Simulation summary

Compound & Symmetry & Method & Result \\
\hline
LaIrPdSb2 & P4/nmm & r2SCAN meta-GGA & bare intraband plasma frequency ħω_p 4.34 eV; smallest principal Drude plasma energy ħω_p 2.92 eV; lowest bulk plasmon energy 14.95 eV; opaque-surface solar absorptance α$_{sol}$ 49 %; fraction of daylight transmitted by a 10-nm-thick film 37 %; hyperbolic window width 0.00 eV \\
Ca$_2$Zn$_2$Al & Immm & r2SCAN meta-GGA & bare intraband plasma frequency ħω_p 4.61 eV; smallest principal Drude plasma energy ħω_p 3.74 eV; lowest bulk plasmon energy 11.17 eV; Q$_{LSP}$ (−ε′/ε″) at 633 nm 0.89; opaque-surface solar absorptance α$_{sol}$ 34 %; fraction of daylight transmitted by a 10-nm-thick film 32 % \\
AgAu$_3$Zn$_5$ & P6$_3$/mcm & r2SCAN meta-GGA & bare intraband plasma frequency ħω_p 6.39 eV; lowest bulk plasmon energy 11.12 eV; Q$_{LSP}$ (−ε′/ε″) at 633 nm 1.4; opaque-surface solar absorptance α$_{sol}$ 19 %; fraction of daylight transmitted by a 10-nm-thick film 20 %; hyperbolic window width 0.00 eV \\
Ra$_2$NiSb$_2$ & C2/m & r2SCAN+rVV10 & bare intraband plasma frequency ħω_p 1.87 eV; smallest principal Drude plasma energy ħω_p 0.71 eV; lowest bulk plasmon energy 10.51 eV; opaque-surface solar absorptance α$_{sol}$ 61 %; fraction of daylight transmitted by a 10-nm-thick film 45 %; hyperbolic window width 0.32 eV \\
Ti$_2$MoFe & P4/mmm & r2SCAN meta-GGA & bare intraband plasma frequency ħω_p 4.85 eV; smallest principal Drude plasma energy ħω_p 2.64 eV; lowest bulk plasmon energy 11.76 eV; Q$_{LSP}$ (−ε′/ε″) at 633 nm 0.07; opaque-surface solar absorptance α$_{sol}$ 36 %; fraction of daylight transmitted by a 10-nm-thick film 21 % \\
AuIr2Te4 & Fd-3m & r2SCAN+rVV10 & bare intraband plasma frequency ħω_p 2.54 eV; lowest bulk plasmon energy 18.37 eV; opaque-surface solar absorptance α$_{sol}$ 58 %; fraction of daylight transmitted by a 10-nm-thick film 32 %; average interband ε₂ between 800 and 2500 nm 14 \\
VIr$_2$Zn & P4/mmm & r2SCAN meta-GGA & bare intraband plasma frequency ħω_p 6.61 eV; smallest principal Drude plasma energy ħω_p 6.45 eV; lowest bulk plasmon energy 13.21 eV; Q$_{LSP}$ (−ε′/ε″) at 633 nm 0.15; opaque-surface solar absorptance α$_{sol}$ 37 %; fraction of daylight transmitted by a 10-nm-thick film 19 % \\
BaSrAuGe3 & Fmmm & r2SCAN meta-GGA & bare intraband plasma frequency ħω_p 1.88 eV; smallest principal Drude plasma energy ħω_p 1.30 eV; lowest bulk plasmon energy 11.89 eV; opaque-surface solar absorptance α$_{sol}$ 56 %; fraction of daylight transmitted by a 10-nm-thick film 30 %; hyperbolic window width 0.00 eV \\
Pt3In2As & Cmcm & r2SCAN meta-GGA & bare intraband plasma frequency ħω_p 4.94 eV; smallest principal Drude plasma energy ħω_p 4.62 eV; lowest bulk plasmon energy 12.34 eV; Q$_{LSP}$ (−ε′/ε″) at 633 nm 0.46; opaque-surface solar absorptance α$_{sol}$ 36 %; fraction of daylight transmitted by a 10-nm-thick film 33 % \\
SrMgAu$_2$Si & I$\bar{4}$m2 & r2SCAN meta-GGA & bare intraband plasma frequency ħω_p 4.70 eV; smallest principal Drude plasma energy ħω_p 4.39 eV; lowest bulk plasmon energy 10.21 eV; Q$_{LSP}$ (−ε′/ε″) at 633 nm 0.22; opaque-surface solar absorptance α$_{sol}$ 40 %; fraction of daylight transmitted by a 10-nm-thick film 24 % \\
Sc$_6$IrZn$_5$ & Cmmm & r2SCAN meta-GGA & bare intraband plasma frequency ħω_p 3.42 eV; smallest principal Drude plasma energy ħω_p 3.06 eV; lowest bulk plasmon energy 13.64 eV; opaque-surface solar absorptance α$_{sol}$ 47 %; fraction of daylight transmitted by a 10-nm-thick film 30 %; hyperbolic window width 0.00 eV \\
V2Ni6Pt & C2/m & r2SCAN meta-GGA & bare intraband plasma frequency ħω_p 2.95 eV; smallest principal Drude plasma energy ħω_p 2.46 eV; lowest bulk plasmon energy 11.61 eV; Q$_{LSP}$ (−ε′/ε″) at 633 nm 0.16; opaque-surface solar absorptance α$_{sol}$ 32 %; fraction of daylight transmitted by a 10-nm-thick film 9 % \\
Sr$_3$Ag$_9$Ga$_2$ & Immm & r2SCAN meta-GGA & bare intraband plasma frequency ħω_p 4.22 eV; smallest principal Drude plasma energy ħω_p 3.52 eV; lowest bulk plasmon energy 8.22 eV; Q$_{LSP}$ (−ε′/ε″) at 633 nm 1.1; opaque-surface solar absorptance α$_{sol}$ 26 %; fraction of daylight transmitted by a 10-nm-thick film 34 % \\
LaAg$_7$Al$_5$ & Imm2 & r2SCAN meta-GGA & bare intraband plasma frequency ħω_p 3.78 eV; smallest principal Drude plasma energy ħω_p 3.60 eV; lowest bulk plasmon energy 10.70 eV; Q$_{LSP}$ (−ε′/ε″) at 633 nm 0.48; opaque-surface solar absorptance α$_{sol}$ 33 %; fraction of daylight transmitted by a 10-nm-thick film 21 % \\
ordered ScSe$_{0.8}$S$_{0.2}$ & I4/m & r2SCAN meta-GGA & bare intraband plasma frequency ħω_p 3.78 eV; smallest principal Drude plasma energy ħω_p 2.56 eV; lowest bulk plasmon energy 2.30 eV; width of the transparency window above the plasmon 0.00 eV; Q$_{LSP}$ (−ε′/ε″) at 633 nm 1.0; opaque-surface solar absorptance α$_{sol}$ 43 % \\
Co$_2$NiZnC & P4/mmm & r2SCAN meta-GGA & bare intraband plasma frequency ħω_p 1.54 eV; smallest principal Drude plasma energy ħω_p 1.35 eV; lowest bulk plasmon energy 16.51 eV; Q$_{LSP}$ (−ε′/ε″) at 633 nm 0.25; opaque-surface solar absorptance α$_{sol}$ 45 %; fraction of daylight transmitted by a 10-nm-thick film 29 % \\
Y$_2$ScAu$_3$ & P4/mmm & r2SCAN meta-GGA & bare intraband plasma frequency ħω_p 5.18 eV; smallest principal Drude plasma energy ħω_p 4.47 eV; lowest bulk plasmon energy 12.17 eV; Q$_{LSP}$ (−ε′/ε″) at 633 nm 0.57; opaque-surface solar absorptance α$_{sol}$ 39 %; fraction of daylight transmitted by a 10-nm-thick film 55 % \\
Ag3Au12Al & P4/mmm & r2SCAN meta-GGA & bare intraband plasma frequency ħω_p 7.26 eV; smallest principal Drude plasma energy ħω_p 6.90 eV; Q$_{LSP}$ (−ε′/ε″) at 633 nm 3.9; opaque-surface solar absorptance α$_{sol}$ 20 %; fraction of daylight transmitted by a 10-nm-thick film 56 %; hyperbolic window width 0.00 eV \\
LaAg$_3$ & Pmmn & r2SCAN meta-GGA & bare intraband plasma frequency ħω_p 3.66 eV; smallest principal Drude plasma energy ħω_p 3.07 eV; lowest bulk plasmon energy 9.71 eV; Q$_{LSP}$ (−ε′/ε″) at 633 nm 0.75; opaque-surface solar absorptance α$_{sol}$ 37 %; fraction of daylight transmitted by a 10-nm-thick film 39 % \\
BaMg$_2$Cu & Cmcm & r2SCAN meta-GGA & bare intraband plasma frequency ħω_p 3.62 eV; smallest principal Drude plasma energy ħω_p 2.61 eV; lowest bulk plasmon energy 8.92 eV; Q$_{LSP}$ (−ε′/ε″) at 633 nm 0.20; opaque-surface solar absorptance α$_{sol}$ 35 %; fraction of daylight transmitted by a 10-nm-thick film 24 % \\
Zr$_2$NbPt & P4/mmm & r2SCAN meta-GGA & bare intraband plasma frequency ħω_p 5.38 eV; smallest principal Drude plasma energy ħω_p 4.51 eV; lowest bulk plasmon energy 10.93 eV; Q$_{LSP}$ (−ε′/ε″) at 633 nm 0.31; opaque-surface solar absorptance α$_{sol}$ 35 %; fraction of daylight transmitted by a 10-nm-thick film 20 % \\
SrPdIn$_2$Sn & I4mm & r2SCAN meta-GGA & bare intraband plasma frequency ħω_p 5.16 eV; lowest bulk plasmon energy 11.70 eV; Q$_{LSP}$ (−ε′/ε″) at 633 nm 0.01; opaque-surface solar absorptance α$_{sol}$ 41 %; fraction of daylight transmitted by a 10-nm-thick film 20 %; hyperbolic window width 0.00 eV \\
ScTaFeRu & F-43m & r2SCAN meta-GGA & bare intraband plasma frequency ħω_p 2.22 eV; lowest bulk plasmon energy 13.18 eV; opaque-surface solar absorptance α$_{sol}$ 45 %; fraction of daylight transmitted by a 10-nm-thick film 17 %; average interband ε₂ between 800 and 2500 nm 39 \\
Ca3Au4 & R-3 & r2SCAN meta-GGA & bare intraband plasma frequency ħω_p 3.57 eV; smallest principal Drude plasma energy ħω_p 3.48 eV; lowest bulk plasmon energy 10.92 eV; Q$_{LSP}$ (−ε′/ε″) at 633 nm 0.34; opaque-surface solar absorptance α$_{sol}$ 38 %; fraction of daylight transmitted by a 10-nm-thick film 32 % \\
ScZrPd2 & P4/mmm & r2SCAN meta-GGA & bare intraband plasma frequency ħω_p 5.99 eV; smallest principal Drude plasma energy ħω_p 5.78 eV; lowest bulk plasmon energy 11.31 eV; Q$_{LSP}$ (−ε′/ε″) at 633 nm 1.1; opaque-surface solar absorptance α$_{sol}$ 37 %; fraction of daylight transmitted by a 10-nm-thick film 58 % \\
HfNb$_5$C$_6$ & C2/m & r2SCAN meta-GGA & bare intraband plasma frequency ħω_p 5.93 eV; smallest principal Drude plasma energy ħω_p 5.56 eV; lowest bulk plasmon energy 18.02 eV; Q$_{LSP}$ (−ε′/ε″) at 633 nm 0.19; opaque-surface solar absorptance α$_{sol}$ 41 %; fraction of daylight transmitted by a 10-nm-thick film 46 % \\
UNI & P4/nmm & r2SCAN+rVV10 & bare intraband plasma frequency ħω_p 0.89 eV; smallest principal Drude plasma energy ħω_p 0.19 eV; opaque-surface solar absorptance α$_{sol}$ 76 %; fraction of daylight transmitted by a 10-nm-thick film 76 %; average interband ε₂ between 800 and 2500 nm 6.0 \\
MnIr$_3$ & I4/mmm & r2SCAN meta-GGA & bare intraband plasma frequency ħω_p 5.24 eV; smallest principal Drude plasma energy ħω_p 3.61 eV; Q$_{LSP}$ (−ε′/ε″) at 633 nm 0.07; opaque-surface solar absorptance α$_{sol}$ 30 %; fraction of daylight transmitted by a 10-nm-thick film 10 %; hyperbolic window width 0.00 eV \\
ZrIn$_5$ & Cm & r2SCAN meta-GGA & bare intraband plasma frequency ħω_p 5.03 eV; smallest principal Drude plasma energy ħω_p 4.43 eV; lowest bulk plasmon energy 12.16 eV; Q$_{LSP}$ (−ε′/ε″) at 633 nm 0.36; opaque-surface solar absorptance α$_{sol}$ 29 %; fraction of daylight transmitted by a 10-nm-thick film 11 % \\
TiNbVMo & F$\bar{4}$3m & r2SCAN meta-GGA & bare intraband plasma frequency ħω_p 4.37 eV; lowest bulk plasmon energy 10.30 eV; opaque-surface solar absorptance α$_{sol}$ 37 %; fraction of daylight transmitted by a 10-nm-thick film 20 %; average interband ε₂ between 800 and 2500 nm 50 \\
Mg2RhSi2 & P4/mbm & r2SCAN meta-GGA & bare intraband plasma frequency ħω_p 3.90 eV; smallest principal Drude plasma energy ħω_p 3.38 eV; lowest bulk plasmon energy 16.40 eV; opaque-surface solar absorptance α$_{sol}$ 52 %; fraction of daylight transmitted by a 10-nm-thick film 27 %; hyperbolic window width 0.00 eV \\
YPtCuSn$_2$ & I$\bar{4}$m2 & r2SCAN meta-GGA & bare intraband plasma frequency ħω_p 5.33 eV; smallest principal Drude plasma energy ħω_p 4.75 eV; lowest bulk plasmon energy 12.77 eV; Q$_{LSP}$ (−ε′/ε″) at 633 nm 0.05; opaque-surface solar absorptance α$_{sol}$ 44 %; fraction of daylight transmitted by a 10-nm-thick film 31 % \\